Simulation summary

With SCAN+rVV10, we obtain for Pd2CuSn (Pmmm) an electronic density of states near the Fermi level (within about 0.4 eV) of 0.444 states/eV per atom.

With TM, we obtain for chlorine incorporated on the oxygen sublattice (ClO) in La₃SnO (#166) (1 of 7 replaced) an electronic density of states near the Fermi level (within about 0.4 eV) of 0.944 states/eV per atom.

With HISS, we obtain for Sr5Ge3 (I4/mcm) an electronic density of states near the Fermi level (within about 0.4 eV) of 0.325 states/eV per atom.

Calculations on antimony incorporated on the selenium sublattice (SbSe) in Co₃Se₄ (#141) (1 of 16 replaced) with hybrid DFT (HSE06) (remark: doubtful: the cells may be in different spin or electronic states, so their differences needn't come from the stated change) yield an electronic density of states near the Fermi level (within about 0.4 eV) of 0.423 states/eV per atom.

Calculations on a neutral vacant cobalt site (VCo) in MgCoNi₂N (#123) (supercell size: 30 atoms) with DFT (PBEsol) yield an electronic density of states near the Fermi level (within about 0.4 eV) of 0.692 states/eV per atom, a spin polarisation near the Fermi level of -5.94 %, a net spin magnetic moment per cell of 5.526 μB and a largest atomic spin magnetic moment of 1.050 μB.

Calculations on a neutral vacant strontium site (VSr) in Sr₂CoPtN (#123) (supercell size: 30 atoms) with DFT (r2SCAN) yield an electronic density of states near the Fermi level (within about 0.4 eV) of 0.505 states/eV per atom.

With hybrid DFT (HSE06), we obtain for germanium incorporated on the indium sublattice (GeIn) in Ag₃In (#12) (1 of 8 replaced) an electronic density of states near the Fermi level (within about 0.4 eV) of 0.270 states/eV per atom.

Calculations on ordered Sn₀.₃₇₅Ge₀.₃₇₅Si₀.₂₅ (#160) with DFT (LDA) yield an electronic density of states near the Fermi level (within about 0.4 eV) of 0.152 states/eV per atom.

With hybrid DFT (HSE06), we obtain for CuGe2P3 (Imm2) an electronic density of states near the Fermi level (within about 0.4 eV) of 0.024 states/eV per atom.

With hybrid DFT (HSE06), we obtain for a neutral hydrogen interstitial (Hᵢ) in K₂NbRuO₆ (#225) (supercell size: 40 atoms) (remark: doubtful: the cells may be in different spin or electronic states, so their differences needn't come from the stated change) an electronic density of states near the Fermi level (within about 0.4 eV) of 0.254 states/eV per atom.

Calculations on a neutral carbon interstitial (Cᵢ) in filled skutterudite LaPt₄Ge₁₂ (supercell size: 34 atoms) with r2SCAN+SOC yield an electronic density of states near the Fermi level (within about 0.4 eV) of 0.363 states/eV per atom.

Calculations on nitrogen incorporated on the carbon sublattice (NC) in Ge₃SiC (#12) (1 of 6 replaced) with GFN1-xTB (tight binding) yield an electronic density of states near the Fermi level (within about 0.4 eV) of 0.185 states/eV per atom.

Calculations on In₄Al₂N₅As (#8) with DFT (PBEsol) yield an electronic density of states near the Fermi level (within about 0.4 eV) of 0.078 states/eV per atom.

Calculations on copper incorporated on the hafnium sublattice (CuHf) (6-fold site) in Hf₃Si₂ (#127) (1 of 18 replaced) with hybrid DFT (HSE06) yield an electronic density of states near the Fermi level (within about 0.4 eV) of 0.433 states/eV per atom.

Calculations on a neutral Si vacancy (next to 1 Ge, 5 Mo and 3 Ti) in Ti5Mo5Ge3Si3 (Cm) (32-atom cell) with DFT (r2SCAN) yield an electronic density of states near the Fermi level (within about 0.4 eV) of 0.527 states/eV per atom.

Calculations on silver incorporated on the iron sublattice (AgFe) in FeSi (#221) (Ag doping level: 6.25%) with hybrid DFT (HSE06) (remark: doubtful) yield an electronic density of states near the Fermi level (within about 0.4 eV) of 0.181 states/eV per atom.

With hybrid DFT (HSE06), we obtain for silver incorporated on the gold sublattice (AgAu) in B11 TiAu (#129) (Ag doping level: 12.5%) an electronic density of states near the Fermi level (within about 0.4 eV) of 0.389 states/eV per atom.

With DFT (PBEsol), we obtain for a neutral hydrogen interstitial (Hᵢ) in CoPd₉Cu₂ (#123) (supercell size: 48 atoms) (remark: not the ground state) an electronic density of states near the Fermi level (within about 0.4 eV) of 1.147 states/eV per atom, a spin polarisation near the Fermi level of -27.05 % and a largest atomic spin magnetic moment of 2.080 μB.

With DFT (PBEsol), we obtain for Rb substituting for Ba in BaSi2 (P6/mmm) (1 in 12) an electronic density of states near the Fermi level (within about 0.4 eV) of 0.530 states/eV per atom.

With r2SCAN+SOC, we obtain for tantalum incorporated on the zirconium sublattice (TaZr) (site 2 of 3) in Zr₅Ti₂N₇ (#139) (Ta doping level: 4%) an electronic density of states near the Fermi level (within about 0.4 eV) of 0.390 states/eV per atom.

Calculations on CoCuAl2 (Cmme) with MS-B86bl yield an electronic density of states near the Fermi level (within about 0.4 eV) of 0.159 states/eV per atom.

Calculations on L12 TiIr₃ with DFT (r2SCAN) yield an electronic density of states near the Fermi level (within about 0.4 eV) of 0.703 states/eV per atom.

Calculations on neutral iridium on the calcium site (IrCa) (15-fold site) in Ca₃Ir₂Si₄ (#12) (supercell size: 27 atoms) with DFT (PBEsol) yield an electronic density of states near the Fermi level (within about 0.4 eV) of 0.416 states/eV per atom.

Calculations on iridium incorporated on the cobalt sublattice (IrCo) in Hf₃Co₂Cu₃ (#157) (1 of 6 replaced) with DFT (r2SCAN) yield an electronic density of states near the Fermi level (within about 0.4 eV) of 0.700 states/eV per atom.

Calculations on sodium incorporated on the gold sublattice (NaAu) (next to 10 Au and 2 Sn) in zeta′-Au₅Sn (1 of 20 replaced) with DFT (PBEsol) yield an electronic density of states near the Fermi level (within about 0.4 eV) of 0.275 states/eV per atom.

With DFT (r2SCAN), we obtain for platinum incorporated on the nickel sublattice (PtNi) in Ni₃Si (#221) (1 of 24 replaced) an electronic density of states near the Fermi level (within about 0.4 eV) of 0.589 states/eV per atom.

Calculations on titanium incorporated on the niobium sublattice (TiNb) (3-fold site) in NbN (#189) (1 of 18 replaced) with hybrid DFT (HSE06) yield an electronic density of states near the Fermi level (within about 0.4 eV) of 0.075 states/eV per atom.

Calculations on a neutral Hf vacancy in Mg2HfGa5 (P-1) (32-atom cell) with hybrid DFT (HSE06) yield an electronic density of states near the Fermi level (within about 0.4 eV) of 0.316 states/eV per atom.

Calculations on PdAuO₂ (#194) with HISS yield an electronic density of states near the Fermi level (within about 0.4 eV) of 0.434 states/eV per atom.

Calculations on phosphorus incorporated on the nitrogen sublattice (P(N)) in LaVN₂ (#144) (1 of 18 replaced) with DFT (PBEsol) yield an electronic density of states near the Fermi level (within about 0.4 eV) of 0.624 states/eV per atom.

With DFT (r2SCAN), we obtain for tungsten incorporated on the manganese sublattice (WMn) in CrMnFeGa (#216) (1 of 8 replaced) an electronic density of states near the Fermi level (within about 0.4 eV) of 0.773 states/eV per atom.

Calculations on VW₃ (#71) with DFT (r2SCAN) (remark: doubtful: the average over energy may be far from the value at the Fermi level itself, and can even change the other way) yield an electronic density of states near the Fermi level (within about 0.4 eV) of 0.433 states/eV per atom.